Calculated properties

barium perrhenate (BaRe2O8) (space group I-4, No. 82) / HSE06 / theoretical bandgap energy 5.54 eV
Nb2GeC MAX phase (space group P63/mmc) / r²SCAN / ρ_calc 7.82 g cm⁻³ / energy relative to the most stable decomposition products -13 meV/atom / cohesion energy 6.69 eV per atom / D(E_F) 0.33 per eV per atom; vs experiment: density = 7.7 g/cm³ (theoretical density from lattice parameters)
stannite-type copper cadmium tin selenide / HSE06 / theoretical lowest direct bandgap 0.63 eV; vs experiment: band gap = 0.96 eV (tetragonal)
AsLuOZn (space group R-3m, No. 166), temperature: 300 / r²SCAN / phonon thermal conductivity κ_ph in the direction where it is highest, from the Boltzmann equation with r2SCAN at 300 K 4.63 W/m·K / lowest principal lattice thermal conductivity at 300 K from the phonon Boltzmann equation with r2SCAN force constants 2.97 W/m·K / κ_ph anisotropy ratio (max/min, 300 K, r2SCAN-BTE) 1.56 / isotropic average of the lattice thermal conductivity tensor at 300 K without isotopic disorder (phonon Boltzmann equation, r2SCAN meta-GGA) 4.11 W/m·K / mode-averaged phonon linewidth normalized by frequency at 300 K with the r2SCAN meta-GGA 3.0 % / phonon mean free path at which the normalized cumulative κ_L reaches 0.5 (BTE with r2SCAN, T = 300 K) 22.4 nm